Simulation summary

[PBE+D3(BJ)] W₃MoS₂Se₆ (P3m1), +0.8% biaxial strain in the (0001) plane: cell volume per atom = 19.4 A^3/atom
[HSE06@PBE] KLaSn₂O₆ (P4/mmm), +1% biaxial strain in the (110) plane: theoretical bandgap energy = 3.35 eV